Formula, Space group, Case, Functional, Result
Cd3Zn2S3Se2, Cm, applied [001]–[010] shear of +3.38%, Stillinger-Weber (force field), strain energy E_s 2.578 meV/atom; shear component of the stress tensor 1.030 GPa
RhO2, -, two-dimensional structure, DFT-PBEsol, vacuum work function 6.9 eV